Calculated properties

[LDA] In₃BiTe₆ (space group P2₁/m), atomically thin sheet, 1 layer (remark: doubtful: it includes the strain energy of another functional's geometry): formation enthalpy = -0.2 eV per atom
[PBEsol] RhCu2In (space group I-4m2), neutral Cu-on-Rh antisite, 32-atom cell, from the pure elements: E_form = 0.6 eV
[r²SCAN+SOC] (101) GaZnZr₄ surface (space group P4/mcc), 4.1 Å film: WF = 3.7 eV
[r2SCAN] (010) NbTiZrN₃ surface (space group C2/c), 14.0 Å film: average DOS within approximately ±0.2 eV of the Fermi level = 0.399 states/eV per atom
[HSE06+D3(BJ)] LaHCl₂ (space group R3m): calculated maximum gap around the Fermi energy = 5.517 eV, calculated occupied-unoccupied gap = 5.517 eV
[r²SCAN+SOC] Bi₂TiZr₆ (space group P6̄2m), Hf replacing Zr (14-fold site), 16.7% Hf: average DOS within approximately ±0.4 eV of the Fermi level = 0.716 states/eV per atom
[r2SCAN] Al₂Mo₃W₃ (space group Pmm2): average DOS within approximately ±0.4 eV of the Fermi level = 0.400 states/eV per atom
[LDA] (010) Pt₂W surface (space group Immm), 5.9 Å film (remark: doubtful: it includes the strain energy of another functional's geometry): surface energy = 3.5 J/m²
[OFR2] V₃ZrC₄ (space group R3̄m), neutral missing vanadium atom (site 1 of 2), 32-atom cell, from the pure elements (remark: doubtful: it includes the strain energy of another functional's geometry): E_form = 5.7 eV
[TASK] (001) WNiO₄ surface (space group P2₁/c), 10.0 Å film: E_vac − E_VBM = 6.4 eV
[r2SCAN] (100) Zn₂CdMg₂S₅ surface (space group I4̄m2), 7.8 Å film: E_vac − E_CBM = 3.5 eV
[r2SCAN] (010) Al₂Zn₃Ag₃ surface (space group C2/m), 6.9 Å film: surface energy = 0.8 J/m²
[PBEsol] Li3AlGa2S6 (space group Cm) (remark: doubtful): harmonic mean of the directional hole effective masses = 0.588 m₀
[PBEsol] Hf₄ScN₅ (space group R3̄m), neutral missing N atom (site 3 of 3), 30-atom cell, from the pure elements: E_form = 3.9 eV
[HSE06] (010) CuYO₃ surface (space group Pbcm), 6.1 Å film: E_vac − E_CBM = 4.4 eV
[HSE06] (101) YMg₄Ca₅ surface (space group P4/mmm), 15.2 Å film: WF = 3.1 eV